First-principles data

Within PBEsol, ZrSn<sub>3</sub>C<sub>4</sub> (zirconium tin carbide) in P-43m is found to have a static k value of 16.1.
A selenium substitutional on nitrogen (next to 3 Ge) in ordered Ge<sub>1.5</sub>Si<sub>1.5</sub>N<sub>4</sub> in R3 (on 1 of 16 sublattice sites) was studied in PBEsol, where its unit-cell edge length a equals 9.550 Å, its unit-cell edge length c equals 5.866 Å, its doped-site bond distance d<sub>avg</sub>, averaged over the 3 nearest neighbours equals 2.304 Å and its ΔV/V (per-atom volumes) equals 5.813 %.
Ca2Cl3F in Pn-3m was studied in PBEsol, where its CBM effective mass equals 0.72 m0.
A neutral Se vacancy (next to 3 Mo) in WMoSe4 in P-6m2 (24-atom cell, from the pure elements) was studied in PBE (remark: doubtful: it includes the strain energy of another functional's geometry), where its energy of formation equals 2.53 eV.
Within MACE-MPA-0 (machine-learned potential), ordered AlAs<sub>0.8</sub>Sb<sub>0.2</sub> in I-4m2 is found to have an elastic constant C<sub>44</sub> of 44.41 GPa, a Poisson's ratio (Voigt–Reuss–Hill average) of 0.314, a Vickers hardness (empirical model) of 4.770 GPa, a longitudinal sound velocity v<sub>l</sub> (polycrystalline) of 5.551 km/s, a S-wave velocity of the polycrystalline material of 2.892 km/s and an elastic Debye temperature θ<sub>D</sub> of 331.9 K.
the (110) WGeSi surface in I4mm (9.2 Å thick film) was studied in PET-OMat-S (machine-learned potential), where its surface formation energy equals 1.72 J/m^2.
A neutral missing oxygen atom (site 3 of 3) in ordered Hf<sub>0.25</sub>Ti<sub>0.75</sub>O<sub>2</sub> in Cmmm (supercell of 24 atoms) was studied in PBEsol, where its mean outward displacement of first-shell atoms from the defect site equals 0.378 Å and its largest displacement magnitude among host-lattice atoms equals 0.443 Å.
Within PET-OMat-S (machine-learned potential), L10 PdPt in P4/mmm is found to have an arithmetic mean of the Voigt and Reuss shear moduli of 44.73 GPa, a Hill-averaged Young's modulus of 125.0 GPa, a mixing energy relative to Pd and Pt in the Fm-3m structure of -47.22 meV/atom, a Poisson's ratio (Voigt–Reuss–Hill average) of 0.398, a longitudinal sound velocity v<sub>l</sub> (polycrystalline) of 4.026 km/s and a S-wave velocity of the polycrystalline material of 1.658 km/s.
A sheet of SnPtS2Se2 in Pm (3 layers) was studied in LDA (remark: doubtful: it includes the strain energy of another functional's geometry), where its cleavage energy E<sub>cl</sub> equals 0.29 J/m^2.
A sheet of ordered WSe<sub>1.75</sub>S<sub>0.25</sub> in R3m (2-layer) was studied in r2SCAN (remark: doubtful), where its ionization potential (IP) equals 5.07 eV.
Within PBEsol, a (100) film of lithium vanadium oxyfluoride (film thickness ~9 Å, plane indexed on the ordered lattice, Ni replacing the outermost V atoms) (remark: doubtful) is found to have a maximum local spin moment of 0.851 Bohr magnetons.
ordered Mg<sub>0.5</sub>Zn<sub>0.5</sub>Cl<sub>2</sub> in C2/m was studied in PET-MAD-S 1.6+D3(BJ) (machine-learned potential), where its E<sub>f</sub> equals -1.81 eV/atom.
the (101) collapsed tetragonal calcium iron arsenide surface (3.7 Å thick film) was studied in PBEsol (remark: doubtful), where its CBM depth below vacuum equals 4.51 eV.
Within PBEsol+D3, Sb2Se3 in Pnma is found to have a directional harmonic mean hole mass ⟨1/m<sub>h</sub>*⟩⁻¹ of 0.417 m0.
CaF2-type nickel disilicide was studied in r²SCAN+rVV10, where its average DOS within approximately ±0.4 eV of the Fermi level equals 0.271 states/eV per atom.
the (111) intermetallic NiAg<sub>3</sub> surface in Pm-3m (4.5 Å thick film) was studied in r2SCAN (remark: doubtful), where its average DOS within approximately ±0.2 eV of the Fermi level equals 0.602 states/eV per atom.
A mercury substitutional on scandium in Cu<sub>2</sub>ScGaO<sub>4</sub> (copper scandium gallium oxide) in P-3m1 (on 1 of 4 sublattice sites) was studied in PET-OMat-S (machine-learned potential), where its energy of substitution equals 9.21 eV.
Within r2SCAN, a sheet of SnGeHf<sub>2</sub>O<sub>6</sub> (remark: doubtful) is found to have an ionization potential (IP) of 6.24 eV.
Within PBEsol, Pb<sub>6</sub>S<sub>5</sub>Se in P-3m1 is found to have a computed lowest direct bandgap of 0.189 eV.
Within PBE, the (010) surface of Cd<sub>5</sub>HgS<sub>6</sub> (cadmium mercury sulfide) in Cm (6.3 Å thick film) is found to have a computed lowest direct bandgap of 1.493 eV.
Within PBEsol, a sheet of ZrPtSe<sub>2</sub>Te<sub>2</sub> in Pm (1-layer slab) is found to have an ionization potential (IP) of 4.55 eV.
Ta substituting for Nb in NbWS2Te2 in P3m1 (11.1% Ta) was studied in PBE+D3(BJ) (remark: doubtful: the cells may differ in a second way, such as a distortion that only some of them made, so their differences needn't come from the stated change), where its average DOS within approximately ±0.4 eV of the Fermi level equals 0.418 states/eV per atom.
A silicon substitutional on arsenic (site 5 of 5) in Ba<sub>7</sub>Ga<sub>4</sub>As<sub>9</sub> (barium gallium arsenide) in Pmmn (on 1 of 18 sublattice sites) was studied in r2SCAN (remark: doubtful: it includes the strain energy of another functional's geometry), where its energy of substitution equals 2.25 eV.
Within PBE, In<sub>2</sub>Ga<sub>4</sub>P<sub>3</sub>As<sub>3</sub> in Cm is found to have a volume of 24.3 Å³ per atom.
Within PBEsol, the (10-10) zirconium mononitride surface in P6<sub>3</sub>/mmc (5.5 Å thick film) is found to have a work function φ of 3.49 eV. In the lab, ZrN (Fm-3m) shows a work function of 3.9 eV.
Within PBEsol, a strontium substitutional on potassium in cubic Rb<sub>2</sub>KFeF<sub>6</sub> (on 1 of 4 sublattice sites) is found to have a net magnetic moment of the simulation cell (spin only) of 19 Bohr magnetons and a maximum local spin moment of 3.807 Bohr magnetons.
Within PBEsol, La<sub>2</sub>AgCuSe<sub>4</sub> (lanthanum silver copper selenide) in Pma2 is found to have a CBM effective mass of 0.35 m0.
Within PBEsol, Na<sub>3</sub>AuO (sodium gold oxide) in Pm-3m is found to have a volume of 18.8 Å³ per atom.
Within PBEsol, the (11-20) In<sub>2</sub>NAs surface in P3m1 (7.7 Å thick film) is found to have a surface formation energy of 0.28 J/m^2.
The (110) surface of LiH in Fm-3m (12.6 Å film) was studied in PBE, where its surface formation energy equals 0.72 J/m^2.
Na<sub>8</sub>Tl<sub>2</sub>Cl<sub>3</sub>F<sub>5</sub>Br<sub>2</sub> in Pm was studied in BLYP, where its directional harmonic mean hole mass ⟨1/m<sub>h</sub>*⟩⁻¹ equals 0.895 m0.
BaCaTi<sub>2</sub>O<sub>6</sub> (barium calcium titanium oxide) in P4/mmm was studied in rigid-ion Morse (force field), where its volume equals 12.1 Å³ per atom.